{"formula": "clean Si(001)-2×1, strained by −3.0% in its plane", "case": "reaction SiH3CH3(g) → SiH2CH3* + H* (dissociative adsorption) at the two atoms of one dimer (bare Si and bare Si), 2.22 nm² cell", "xc": "transition-state theory on r2SCAN+rVV10", "remark": "this method missed its lab check on barriers", "log k (base 10, s⁻¹) referenced to the adsorbed state, T = 800 °C": 10.9, "log k (base 10, s⁻¹) referenced to the adsorbed state, T = 1000 °C": 11.1}
{"formula": "SiO₂ (amorphous, OH surface density 4.1/nm²)", "case": "etch step (*O)Si(OH)3 + H2O(g) + H2O(g) → *OH + H2O(g) + Si(OH)4(g) (H2O breaking the last Si-O back bond, with a second H2O as the proton's relay; once the site has reacted with 2 H2O), scission of the 1.63 Å bond at the Si with starting Si-O bonds of 1.61, 1.61, 1.63 and 1.65 Å, in-plane cell area 1.45 nm²", "xc": "transition-state theory on HSE06-D3(BJ)//r2SCAN+rVV10 with a ωB97M-V cluster correction", "remark": "r2SCAN+rVV10 missed its lab check on barriers; a higher saddle may lie on the way; one patch of a glass that a learned potential made; one site of one small amorphous model; the products lie above the transition state; the surface is metastable, as it has a lower form", "decadic logarithm of the barrier-crossing rate constant in s⁻¹ from the adsorbed state at 25 °C": -17.8, "decadic logarithm of the barrier-crossing rate constant in s⁻¹ from the adsorbed state at 250 °C": -5.8, "decadic logarithm of the barrier-crossing rate constant in s⁻¹ from the adsorbed state at 600 °C": 0.4}
{"formula": "H-passivated Si₀.₅Ge₀.₅(001)-2×1, except at the reaction site, pseudomorphic to Si with −2.0% in-plane strain", "case": "reaction Cl* + H* → HCl(g) (recombinative desorption) at the two atoms of one dimer (Ge-Cl and Ge-H), lateral cell area of 2.36 nm²", "xc": "transition-state theory on rev-vdW-DF2//r2SCAN+rVV10", "remark": "r2SCAN+rVV10 missed its lab check on barriers; one random arrangement of the alloy; the products lie above the transition state", "log k (base 10, s⁻¹), 400 °C": 2.1, "log k (base 10, s⁻¹), 600 °C": 4.6, "log k (base 10, s⁻¹), 800 °C": 6.2, "log k (base 10, s⁻¹), 1000 °C": 7.4}
{"formula": "slab of GaN(0001) passivated with OH on ¾ of its uppermost Ga atoms and H₂O on the remaining ¼", "case": "etch step *Ga + *OH + HF(g) + H2O(g) → *Ga-F + H2O(g) + H2O(g) (HF turning OH into H2O, with H2O as the proton's relay), A = 1.05 nm² per surface cell", "xc": "transition-state theory on RPBE//r2SCAN+rVV10", "remark": "not checked against measurements; a barrierless path may exist; a lower path may exist; other bonds change too; the polar slab has an unscreened field; the products lie above the transition state; the surface is metastable, as it has a lower form", "common logarithm of the elementary-step rate constant in s⁻¹ at 25 °C, referenced to the adsorbed state": 4.5, "common logarithm of the elementary-step rate constant in s⁻¹ at 250 °C, referenced to the adsorbed state": 8.2, "common logarithm of the elementary-step rate constant in s⁻¹ at 600 °C, referenced to the adsorbed state": 10.2}
{"formula": "six-coordinate site of α-AlF₃(011̄2)", "case": "ligand transfer F* + BCl3 → Cl* + BFCl2, which hands Cl to a top Al atom (originally bonded to 6 F), A = 1.92 nm² per surface cell", "xc": "transition-state theory on HSE06-D3(BJ)//r2SCAN+rVV10", "remark": "r2SCAN+rVV10 missed its lab check on barriers; a lower path may exist; a more strongly bound state lies off this path", "common logarithm of the elementary-step rate constant in s⁻¹ at 150 °C, referenced to the adsorbed state": 2.9, "common logarithm of the elementary-step rate constant in s⁻¹ at 250 °C, referenced to the adsorbed state": 4.7, "common logarithm of the elementary-step rate constant in s⁻¹ at 350 °C, referenced to the adsorbed state": 6.0}
{"formula": "clean ruthenium (0001) surface", "case": "reaction TiCl2* → TiCl* + Cl* (further dissociation; following TiCl4 → TiCl3* + Cl* and then TiCl3* → TiCl2* + Cl*; the grafted Ti is bonded to four Ru of the surface), lateral cell area of 1.01 nm²", "xc": "transition-state theory on r2SCAN+rVV10", "remark": "not checked against measurements", "log k (base 10, s⁻¹), 100 °C": 2.9, "log k (base 10, s⁻¹), 200 °C": 5.0, "log k (base 10, s⁻¹), 300 °C": 6.3, "log k (base 10, s⁻¹), 400 °C": 7.3}
{"formula": "Nb(110) at a terrace loading of 3.3 F/nm²", "case": "etch step *NbF2 + *F → NbF3(g) (the Nb is an adatom, and takes F from the terrace), A = 1.23 nm² per surface cell", "xc": "transition-state theory on rev-vdW-DF2//r2SCAN+rVV10", "remark": "not checked against measurements; the products lie above the transition state", "base-10 logarithm of the rate constant over the barrier, in s⁻¹, at 25 °C": 1.7, "base-10 logarithm of the rate constant over the barrier, in s⁻¹, at 250 °C": 6.6, "base-10 logarithm of the rate constant over the barrier, in s⁻¹, at 600 °C": 9.2}
{"formula": "hydroxyl-covered (0001) face of hexagonal La₂O₃ with an areal density of 10.0 OH nm⁻²", "case": "reaction O-H* + AlMe2Cl → O-AlMeCl* + CH4 (first ligand exchange), lateral cell area of 1.20 nm²", "xc": "transition-state theory on RPBE//r2SCAN+rVV10", "remark": "r2SCAN+rVV10 missed its lab check on barriers; a higher saddle may lie on the way; a lower path may exist", "log k (base 10, s⁻¹) referenced to the adsorbed state, T = 100 °C": -1.7, "log k (base 10, s⁻¹) referenced to the adsorbed state, T = 200 °C": 1.2, "log k (base 10, s⁻¹) referenced to the adsorbed state, T = 300 °C": 3.1, "log k (base 10, s⁻¹) referenced to the adsorbed state, T = 400 °C": 4.5}
{"formula": "β-Si₃N₄ (0001) surface with NH₂ and NH densities of 6.0 and 6.0 nm⁻², respectively", "case": "reaction N-SiH2Cl* + N2H4 → N-SiH2(NHNH2)* + HCl (co-reactant's ligand exchange; following N-H* + SiH2Cl2 → N-SiH2Cl* + HCl; the grafted Si is bonded to one NH of the surface), lateral cell area of 1.50 nm²", "xc": "transition-state theory on HSE06-D3(BJ)//r2SCAN+rVV10", "remark": "r2SCAN+rVV10 missed its lab check on barriers; the products lie above the transition state", "log k (base 10, s⁻¹) referenced to the adsorbed state, T = 300 °C": 6.9, "log k (base 10, s⁻¹) referenced to the adsorbed state, T = 400 °C": 7.5}
{"formula": "fluorinated alpha-Al₂O₃(0001), 15.3 F/nm²", "case": "ligand transfer F* + BCl3 → Cl* + BFCl2, which hands Cl to a top Al atom (originally bonded to 3 O and 3 F; already with 1 Cl in place of as many F), A = 1.37 nm² per surface cell", "xc": "transition-state theory on r2SCAN+rVV10", "remark": "this method missed its lab check on barriers; a surface atom is also pulled from its site; the products lie above the transition state", "common logarithm of the elementary-step rate constant in s⁻¹ at 150 °C, referenced to the adsorbed state": -14.3, "common logarithm of the elementary-step rate constant in s⁻¹ at 250 °C, referenced to the adsorbed state": -9.1, "common logarithm of the elementary-step rate constant in s⁻¹ at 350 °C, referenced to the adsorbed state": -5.6}
{"formula": "AlN(10-10), with one NH2 on each top Al and one H on each top N", "case": "reaction NH2* + H2S → SH* + NH3 (surface group's replacement), 0.93 nm² cell", "xc": "transition-state theory on r2SCAN+rVV10", "remark": "not checked against measurements", "log10 of the rate constant of crossing the barrier in s⁻¹ (from an intermediate, 300 °C)": 2.2, "log10 of the rate constant of crossing the barrier in s⁻¹ (from an intermediate, 400 °C)": 3.7}
{"formula": "otherwise H-covered Ge(001)-2×1", "case": "reaction SiH2Cl* → SiH* + HCl(g) (elimination from an adsorbed fragment; the group's Cl leaves with one of its own H atoms) at the two atoms of one dimer (Ge-SiH2Cl and Ge-H), 2.56 nm² cell", "xc": "transition-state theory on HSE06-D3(BJ)//r2SCAN+rVV10", "remark": "not checked against measurements", "log10 kIS→TS (k in s⁻¹, IS = start of the path) at 300 °C": -11.4, "log10 kIS→TS (k in s⁻¹, IS = start of the path) at 400 °C": -7.7, "log10 kIS→TS (k in s⁻¹, IS = start of the path) at 500 °C": -4.9}